When NiRuSbO₆ (#65) is calculated with r²SCAN+U, the density is 6.41 g/cm³.
When GeBN₂Cl (#4) is calculated with r²SCAN+rVV10, the density is 3.23 g/cm³, the energy above competing phases is 55 meV/atom and the cohesive energy is 5.13 eV/atom.
We ran revTPSS on Fe2IrBe (Imma) and found that its density is 11.57 g/cm³ and its states at Fermi level is 0.82 per eV per atom.
When La2Co2Ru (C2/m) is calculated with DFT (r2SCAN), the density is 7.42 g/cm³, the energy above competing phases is 292 meV/atom, the cohesive energy is 4.62 eV/atom and the states at Fermi level is 0.58 per eV per atom.
When Zn₂Sc₂S₅ (#9) is calculated with r²SCAN+rVV10, the density is 3.44 g/cm³ and the cohesive energy is 4.66 eV/atom.
When MgSn₂Sb₂ (#5) (no spin) is calculated with r²SCAN+rVV10, the density is 4.88 g/cm³ and the cohesive energy is 3.01 eV/atom.
When CaB₃Te (#139) is calculated with r²SCAN+rVV10, the density is 3.90 g/cm³, the cohesive energy is 5.38 eV/atom and the states at Fermi level is 0.057 per eV per atom.
We ran r²SCAN+rVV10 on TiMnOsAl (#216) and found that its density is 9.50 g/cm³, its energy above competing phases is 40 meV/atom, its cohesive energy is 5.70 eV/atom and its states at Fermi level is 1.07 per eV per atom.
When Cu2HfS3 (Cmc21) (no spin) is calculated with r²SCAN+rVV10, the density is 6.31 g/cm³ and the cohesive energy is 5.06 eV/atom.
When Zn₃NiS₅ (#36) is calculated with r²SCAN+rVV10, the density is 4.24 g/cm³, the energy above competing phases is 95 meV/atom and the cohesive energy is 3.52 eV/atom.
When LuMnCo (Imma) is calculated with DFT (r2SCAN), the density is 9.88 g/cm³, the energy above competing phases is 36 meV/atom, the cohesive energy is 4.23 eV/atom and the states at Fermi level is 0.70 per eV per atom.
We ran DFT (r2SCAN) on ZrFeAl₄ (#129) and found that its density is 4.47 g/cm³, its energy above competing phases is 49 meV/atom, its cohesive energy is 4.53 eV/atom and its states at Fermi level is 0.35 per eV per atom.
We ran DFT (r2SCAN) on CrMn3Al2B4 (Pmm2) and found that its density is 5.51 g/cm³, its energy above competing phases is 18 meV/atom, its cohesive energy is 4.89 eV/atom and its states at Fermi level is 0.35 per eV per atom.
We ran r²SCAN+rVV10 on SrC₃ (#194) and found that its density is 3.64 g/cm³, its energy above competing phases is 14 meV/atom, its cohesive energy is 6.39 eV/atom and its states at Fermi level is 0.24 per eV per atom.
We ran DFT (r2SCAN) on NaTiHg (#129) and found that its density is 6.30 g/cm³, its energy above competing phases is 295 meV/atom, its cohesive energy is 1.97 eV/atom and its states at Fermi level is 0.77 per eV per atom.
When FeCoAl₂ (#123) is calculated with DFT-PBEsol, the density is 6.16 g/cm³, the energy above competing phases is 4 meV/atom and the states at Fermi level is 0.76 per eV per atom.
We ran r²SCAN+U on Fe₆GeO₈ (#148) and found that its density is 5.52 g/cm³ and its energy above competing phases is 22 meV/atom.
We ran DFT (r2SCAN) on EuNi₃N₃ (#15) and found that its density is 6.97 g/cm³, its energy above competing phases is 195 meV/atom, its cohesive energy is 4.52 eV/atom and its states at Fermi level is 0.53 per eV per atom.
When Fe₃(PO₄)(OH)₆·3H₂O (#36) is calculated with r²SCAN+U+rVV10, the density is 2.72 g/cm³ and the energy above competing phases is 32 meV/atom.
We ran DFT (r2SCAN) on SrAuP (#194) and found that its density is 7.55 g/cm³, its energy above competing phases is -106 meV/atom, its cohesive energy is 3.92 eV/atom and its states at Fermi level is 0.04 per eV per atom.
We ran DFT (r2SCAN) on Sr₂TiVN₄ (#129) and found that its density is 4.84 g/cm³, its energy above competing phases is 69 meV/atom, its cohesive energy is 5.45 eV/atom and its states at Fermi level is 0.11 per eV per atom.
When TiNbAs (#62) is calculated with DFT (r2SCAN), the density is 7.16 g/cm³, the energy above competing phases is -12 meV/atom, the cohesive energy is 5.47 eV/atom and the states at Fermi level is 0.49 per eV per atom.
When CuRh₂O₃ (#156) is calculated with r²SCAN+U, the density is 7.36 g/cm³ and the states at Fermi level is 0.289 per eV per atom.
We ran r²SCAN+rVV10 on Tm4LuOsTe4 (Cm) and found that its density is 9.28 g/cm³ and its states at Fermi level is 0.343 per eV per atom.
When Sr₂CaPbO (#123) is calculated with DFT (r2SCAN), the density is 5.60 g/cm³, the energy above competing phases is 41 meV/atom, the cohesive energy is 3.94 eV/atom and the states at Fermi level is 0.01 per eV per atom.
When BiMg₃O₅ (#2) is calculated with r²SCAN+rVV10, the density is 6.02 g/cm³, the energy above competing phases is 30 meV/atom and the cohesive energy is 4.85 eV/atom.
When Zn₂In₂Se₅ (#5) is calculated with r²SCAN+rVV10, the density is 5.39 g/cm³, the energy above competing phases is 11 meV/atom and the cohesive energy is 3.21 eV/atom.
When CoMn₂O₅ (#4) is calculated with r²SCAN+U, the density is 5.01 g/cm³ and the energy above competing phases is 13 meV/atom.
We ran DFT (r2SCAN) on AgPdNbO₄ (#139) and found that its density is 6.24 g/cm³, its energy above competing phases is 349 meV/atom, its cohesive energy is 4.85 eV/atom and its states at Fermi level is 0.28 per eV per atom.
We ran r²SCAN+rVV10 on TiRh₃Bi₁₂ (#148) and found that its density is 10.26 g/cm³, its energy above competing phases is 107 meV/atom, its cohesive energy is 3.40 eV/atom and its states at Fermi level is 0.40 per eV per atom.
When Mn2Zr5O12 (P-1) is calculated with r²SCAN+U, the density is 5.48 g/cm³ and the energy above competing phases is 34 meV/atom.
We ran DFT (r2SCAN) on TiW3Si2 (P1) and found that its density is 12.47 g/cm³, its energy above competing phases is 38 meV/atom, its cohesive energy is 6.65 eV/atom and its states at Fermi level is 0.52 per eV per atom.